Formula & Symmetry & Method & Result \\
\hline
Y$_{3}$Ge$_{4}$ & Cmcm & DFT (r2SCAN) & bulk modulus K 80 GPa \\
SrCo(AsO$_{4}$)(OH) & P2$_{1}$2$_{1}$2$_{1}$ & r2SCAN+U & stiffness matrix element C$_{11}$ 150 GPa; stiffness matrix element C$_{12}$ 60.3 GPa; stiffness matrix element C$_{13}$ 59.4 GPa; stiffness matrix element C$_{22}$ 126 GPa; stiffness matrix element C$_{23}$ 50.0 GPa; stiffness matrix element C$_{33}$ 195 GPa \\
BaSbF$_{7}$ & P2$_{1}$/c & DFT (r2SCAN) & fluorine 2p occupation number per atom 5.6; occupied F 2p band centre relative to the VBM -3.35 eV \\
Zn3GaAl3 & P63/m & DFT (r2SCAN) & Zn 3d PDOS at E$_{F}$ (states/eV/Zn atom) 0.013; Ga 4s PDOS at E$_{F}$ (states/eV/Ga atom) 0.10; Ga 4p PDOS at E$_{F}$ (states/eV/Ga atom) 0.24; Al 3p PDOS at E$_{F}$ (states/eV/Al atom) 0.27 \\